First-principles data

Calculations on a bilayer of HfSSe (Se-Hf-S from the bottom) on GaSe in AbbA AbC stacking (stacking written from the bottom layer up, anion sites capitalized, lattice mismatch fully accommodated by strain) with LDA (remark: not checked against measurements) yield an E − E(AbbA BcA) of 68.27 meV per unit cell, an interlayer separation measured between the facing planes of atoms of 3.658 angstrom and a potential step (top vacuum minus bottom vacuum) of -90.2 mV.